Simulation summary

AgAuTi4 (space group Cmmm, orthorhombic) by HSE06 (remark: without LO-TO splitting) -> highest optical phonon frequency at Γ 315 cm⁻¹
AuMoZrHf (space group P4mm, tetragonal) by PBEsol (remark: without LO-TO splitting) -> highest optical phonon frequency at Γ 220 cm⁻¹